Calculated properties

When a freestanding sheet of CoI<sub>3</sub> (R-3, No. 148) (2 layers) is calculated with r2SCAN+rVV10, the calculated band gap is 1.07 eV.